Simulation summary

With r2SCAN molecular dynamics, we obtain for one impact of a neutral 25 eV Kr atom on rearranged form of amorphous SiO2 with F (incident along the normal, aimed at a point 0.1 Å from the highest Si atom, on a line that passes 0.89 Å from F 0.8 Å above the top and 0.10 Å from Si 0.4 Å below the top, slab at 0 K, depths below the host's highest atom, negative above it) (remark: the total energy wasn't well conserved; one trajectory, not a mean; a learned potential made the glass) a kinetic energy of the target slab 57.6 fs into the simulation of 10.33 eV, a kinetic energy of the target slab 97.9 fs into the simulation of 10.20 eV, a kinetic energy of the target slab 139.5 fs into the simulation of 8.52 eV, a kinetic energy of the target slab 179.7 fs into the simulation of 8.02 eV, a kinetic energy of the target slab 263.7 fs into the simulation of 7.57 eV and a kinetic energy of the target slab 305.7 fs into the simulation of 6.49 eV.

Calculations on an F atom (in C2F3; bonded to C; F-C 1.37 Å; one of 2 alike) of reacted hexafluorobutadiene (split into C2F3 (on N and Si), C2F2 (on N and Si) and F (on Si)) on pristine β-Si3N4(0001) (coverage 0.67 × 10¹⁴ cm⁻²) with PBEsol ΔSCF on r2SCAN+rVV10 geometries (remark: not checked against measurements; the surface is metastable, as it has a lower form; other products may be lower; less sure, as electrons probably drifted into a level that the hole pulls down) yield a gas-phase-referenced F 1s CLS (C4F6, F bonded to C, F–C 1.31 Å) of -2.64 eV.

Calculations on a germanium vacancy close to the Ge(001)/SiO2 interface (0.8 Å into the Ge from interface 1, at a site bonded to 2 Ge + 2 O, Fermi level at the VBM of Ge, against Ge) with HISS (remark: one site in one model; includes a wider rearrangement of the stack; not converged with the cell's size; not checked against measurements) yield a formation energy of the defect with charge q = +1 of 2.94 eV and a formation energy of the defect with charge q = 0 of 2.84 eV.

With PBE0-D3(BJ)//ωB97X-D3(BJ), we obtain for the complex between the products HfH3F and HF of the gas-phase HfH2F2 + H2 protolysis (total electron spin 0) (remark: not checked against measurements) a ΔH_298 with respect to the isolated reactants of 201.3 kJ mol⁻¹.

Calculations on anatase-phase TiO2 (space group I41/amd) with 6.25% of the Ti atoms replaced by Ge (1.8×10²¹ cm⁻³) (neutral dopants arranged periodically, fixed undoped r2SCAN cell, without spin-orbit interaction) with HSE06 on r2SCAN geometries (remark: not checked against measurements) yield a host-band free-carrier density normalised to the dopant density of 0.00, a theoretical undoped host band gap of 3.605 eV and a theoretical occupied–unoccupied gap of the doped cell on the sampled k-grid of 3.630 eV.

Calculations on an O atom (of a hydroxyl; neighbours In at 2.17 Å (which has 5 O), In at 2.37 Å (6 O), In at 2.55 Å (6 O); H at 0.993 Å; 0.99 Å from the defect) at interstitial H (charge +1; as a hydroxyl; nearest metals In at 2.4 Å, Zn at 2.6 Å, In at 2.6 Å, In at 2.9 Å and Ga at 3.0 Å) in amorphous multicomponent oxide with In, Ga and Zn cations in a mole ratio of 3:1:1 (broadening width 1 eV, energies corrected to reproduce the experimental peak in ZnO) with r2SCAN with a full core hole (remark: not checked against measurements; a learned potential made the glass) yield an O K-edge absorption cross section at the 1st of 2 peaks of 1.29 Mb and an O K-edge absorption cross section at the 2nd of 2 peaks of 0.40 Mb.

Calculations on a Si dangling bond (backed by three Si, a model of the Pb1 centre) near the interface of SiO2 on (001)-oriented Si (structure model 2) (1.1 Å into the Si from interface 2, total charge 0, reaction: Si• + H2O → Si-OH + H) with LC-ωPBE + transition-state theory with a kT/h prefactor (remark: one path at one site in one model; the released atom ends up bonded, not free; not checked against measurements) yield a log10 of the zero-point-energy-corrected forward reaction frequency in Hz (s⁻¹) at 125 °C of 0.8, a log10 of the zero-point-energy-corrected forward reaction frequency in Hz (s⁻¹) at 400 °C of 6.0, a zero-point-corrected log10 of the reverse reaction rate in s⁻¹ at 125 °C of 1.9 and a zero-point-corrected log10 of the reverse reaction rate in s⁻¹ at 400 °C of 6.6.

Calculations on the Fe–Ge complex (FeGa–GeGa) in wurtzite gallium nitride (charge 0, spin 2, about C1 symmetry, nucleus: Ga with 4 N at 1.92 to 1.96 Å, 3.15 Å from the atom with the most spin, the higher in isotropic coupling's size of 2 such) with PBEsol on HSE06 geometries (remark: the isotropic part lacks core polarization) yield an isotropic hf interaction constant a of ⁶⁹Ga of 14.4 MHz and an anisotropic part (A∥ − a_iso)/2 of the ⁶⁹Ga hyperfine interaction of 0.98 MHz.

Calculations on migration of the Cr interstitial in pentatitanium trisilicide (Ti5Si3) (P6_3/mcm) with PBEsol on r2SCAN geometries (remark: not checked against measurements; too small to resolve in some methods) yield an energy barrier for migration parallel to [001] of 0.12 eV and an activation energy for migration in three dimensions of 2.17 eV.

With one-shot HSE06 on r2SCAN+rVV10 orbitals and geometries, we obtain for a freestanding Hf0.5Zr0.5O2 membrane with (101) faces and 8 cation layers, derived from the polar oIII polymorph (Pca2_1) (polar c axis, layer-by-layer Hf/Zr ordering, 3 adsorbed HCl per face per 37 Å² surface unit cell) (remark: not checked against measurements) a bulk energy of the parent phase with respect to monoclinic P21/c bulk of 66.1 meV per cation.

Calculations on a single Rh interstitial in densified amorphous SiO2 (+3 charge state, Fermi level at the middle of the gap, averaged over supercells using the most stable site in each) with HSE06 on r2SCAN geometries (remark: not checked against measurements; the glass is a bond-switching model) yield an incorporation energy relative to an isolated Rh atom of 4.06 eV.

Calculations on a Zn atom (with a share of the trapped electrons; neighbours O at 1.94, 1.99 and 2.08 Å; nearest metal Zn at 2.43 Å; 4.3 Å from the defect) at an O vacancy holding one H (charge -1; as H on metal; the missing O was bonded to 2 Ga and 2 Zn; nearest metals Ga at 1.8 Å, Zn at 2.2 Å, Ga at 2.4 Å, Zn at 3.3 Å and Ga at 3.6 Å) in amorphous multicomponent oxide with In, Ga and Zn cations in a mole ratio of 1:3:2 with r2SCAN (remark: such values missed their lab check; a learned potential made the glass; metals trap two of the electrons, and in HSE06 such forms are almost never as stable as charge +1; the sign means little, as η is near 1) yield a ⁶⁷Zn quadrupolar coupling constant C_Q of -14.5 MHz and a quadrupole asymmetry parameter η of 0.83.